{"compound": "cubic HfN", "space_group": "Fm-3m", "system": "freestanding [111]-oriented nanowire, 0.61 nm in diameter,, 20 atoms per repeat, as Hf10N10, in a competing spin state with moments of up to 0.16 μB that sum to 1.01 μB", "method": "RPBE on rescaled r2SCAN geometries", "remark": "partly reconstructed from the ideal cut", "E − E_ref per 20-atom cell (ref. = spin state with local moments up to 0.17 μB and a summed moment of 0.81 μB) [eV]": 0.068}